First-principles data

Ba3LaMg10Si6 [I4mm] | MACE-MPA-0 (machine-learned potential) | bulk modulus B0 45 GPa
Ag₂PdSn [P6̄m2] | PBEsol | bulk modulus B0 99 GPa
bcc tungsten | HSE06 | bulk modulus B0 332 GPa [experiment: bulk modulus = 307 GPa]
Ti₄CoIr₃As₄ [P4̄3m] | PBEsol | bulk modulus B0 184 GPa
Rb2TaF2Br4 [C2/m] | PET-MAD-S 1.6 (machine-learned potential) | bulk modulus B0 11 GPa
CdAs₄ [P2₁/c] | MACE-MPA-0 (machine-learned potential) | bulk modulus B0 48 GPa
Rb₂HgGeSe₄ [I4̄2m] | PBEsol | bulk modulus B0 22 GPa
SrPtZn [P4/nmm] | PET-MAD-S 1.6 (machine-learned potential) | bulk modulus B0 56 GPa
VCo2Si3 [R3m] | PBEsol | bulk modulus B0 197 GPa
ordered Hf₁.₅Zr₀.₅Pt₂AlBi [C2] | PET-MAD-S 1.6 (machine-learned potential) | bulk modulus B0 129 GPa
K2IBr3 [C2/m] | MACE-MPA-0 (machine-learned potential) | bulk modulus B0 10 GPa
ordered Hf₀.₅Zr₀.₅TiCN [C2/m] | PET-OMat-S (machine-learned potential) | bulk modulus B0 242 GPa
AuIn₂ [I4/mcm] | r²SCAN | bulk modulus B0 73 GPa
YV₂Al₄ [I4/mmm] | PET-OMat-S (machine-learned potential) | bulk modulus B0 103 GPa
Na₂CdCl₄ [Cmmm] | PET-OMAD-S (machine-learned potential) | bulk modulus B0 18 GPa
TiMo₂Si₅Ge [C2] | PET-OMat-S (machine-learned potential) | bulk modulus B0 178 GPa